We ran r2SCAN + T-matrix and Boltzmann transport on the chlorine interstitial (Cl_i) in zinc-blende SiC (charge +1, no free-carrier scattering) (remark: this method missed its lab check on dopants that give free carriers; the defect's scattering is probably a little low; may not be converged in the phonon mesh) and found that its critical defect concentration for a 10% drop in κ_L at 300 K is 3.8e+18 cm⁻³ and its critical defect concentration for a 50% drop in κ_L at 300 K is 8.5e+19 cm⁻³. When Au on C's site in C in Fd-3m (charge -1, 2 unpaired electrons, no free-carrier scattering) is calculated with PBEsol (partly with r2SCAN force constants) + T-matrix and Boltzmann transport (remark: the same calculation in r2SCAN missed its lab check on dopants that give free carriers; leaves out scattering by the defect's spin or reorientation; rough, as its spin state depends on the k-points), the critical defect concentration for a 10% drop in κ_L at 300 K is 3.7e+17 cm⁻³ and the critical defect concentration for a 50% drop in κ_L at 300 K is 8.9e+18 cm⁻³. When a vanadium substitutional on indium in rhombohedral ZnInGaO4 in R3m, #160 (ordered model, charge +2, no free-carrier scattering, averaged over directions) is calculated with PBEsol (partly with r2SCAN force constants) + T-matrix and Boltzmann transport (remark: the same calculation in r2SCAN missed its lab check on dopants that give free carriers; the defect's scattering is probably a little low; the change in the bonds probably reaches beyond the atoms calculated; the real, disordered material conducts heat much less well), the critical defect concentration for a 10% drop in κ_L at 300 K is 2.4e+19 cm⁻³ and the critical defect concentration for a 50% drop in κ_L at 300 K is 4.9e+20 cm⁻³. We ran HSE06 (partly with r2SCAN force constants) + T-matrix and Boltzmann transport on Be on Mg's site in MgO in Fm-3m (neutral, Be relaxed off the site) (remark: the same calculation in r2SCAN missed its lab check) and found that its critical defect concentration for a 10% drop in κ_L at 300 K is 4.3e+19 cm⁻³ and its critical defect concentration for a 50% drop in κ_L at 300 K is 7.8e+20 cm⁻³. We ran HSE06 (partly with r2SCAN force constants) + T-matrix and Boltzmann transport on a gallium substitutional on aluminum (Ga_Al) in alpha-Al2O3 in R-3c, #167 (charge -2, Ga relaxed off the site, no free-carrier scattering, averaged over directions) (remark: the same calculation in r2SCAN missed its lab check on dopants that give free carriers; the defect's scattering is probably a little low; may not be converged in the phonon mesh) and found that its critical defect concentration for a 10% drop in κ_L at 300 K is 1.8e+19 cm⁻³ and its critical defect concentration for a 50% drop in κ_L at 300 K is 3e+20 cm⁻³. We ran HSE06 (partly with r2SCAN force constants) + T-matrix and Boltzmann transport on an yttrium substitutional on boron (Y_B) in c-BN (neutral) (remark: the same calculation in r2SCAN missed its lab check; from a small supercell, whose images affect the defect strongly) and found that its critical defect concentration for a 10% drop in κ_L at 300 K is 2.4e+18 cm⁻³ and its critical defect concentration for a 50% drop in κ_L at 300 K is 3.8e+19 cm⁻³.